According to HSE06, Ta$_{5}$Ti$_{4}$W in P4/mmm (P = 3 GPa) has a theoretical band gap of 0.0 eV.

According to r²SCAN, PtNi7B4 in Cmm2 has a formation energy of -0.2 eV per atom.

At the r²SCAN level, Ag$_{2}$Cl$_{8}$Hg$_{2}$Pd in C2/m shows a mean electron effective mass of 1.71 electron masses.

At the PET-OMat-S (machine-learned potential) level, manganese diphosphide (MnP$_{2}$) in P6/mmm (remark: not the ground state) shows a highest zone-centre vibration of the computed cell of 285.9 cm⁻¹.

At the MS2 level, rock-salt YN in Fm-3m (+0.75% uniaxial strain along [001]) shows an energy relative to the unstrained cell of 0.682 meV/atom and a uniaxial stress, positive in tension of 2.166 GPa.

According to HSE06+BSE, YVO4 in I41/amd (+2% biaxial strain in the (100) plane) has a binding energy of the lowest direct exciton of 1.134 eV, an energy of the lowest bright exciton of 3.873 eV and a refractive index at 589 nm with excitons of 2.102. As measured, unstrained YVO4 (tetragonal, I41/amd) has a refractive index of 2.1 (single crystal, average index).

At the SCAN level, PbSn$_{3}$Te$_{4}$ in Pm-3m (P = 1.5 GPa) shows a volume of 31 Å³ per atom.

At the PBEsol level, Ta3Mo4 in I4/mmm shows a lowest optical phonon at the zone centre (negative if imaginary) of 70.47 cm⁻¹.

According to HSE12, CaS$_{3}$Zn$_{2}$ in C2/m (remark: without LO-TO splitting) has a highest zone-center phonon frequency of 312 cm⁻¹.

According to PBEsol, Ni$_{5}$V in C2/m has a density of states within about 0.2 eV of the Fermi level of 1.030 states/eV per atom.

At the HSE06+D3 level, GaIn$_{3}$Se$_{2}$Te$_{2}$ in R3m ((0001) biaxial strain, ε = -1.2%) shows a lattice constant a of 4.063 Å, a lattice constant c of 52.68 Å, a density of 5.473 g/cm³, a mean distance to the nearest neighbour of 2.688 Å, a shortest distance from Ga to its first shell of neighbours of 2.560 Å and a longest distance from Ga to its first shell of neighbours of 2.631 Å.

According to LDA, Al$_{2}$As$_{2}$InN in P3m1 (in the unit cell of InGa$_{2}$NAs$_{2}$) has a density of states within about 0.4 eV of the Fermi level of 0.116 states/eV per atom.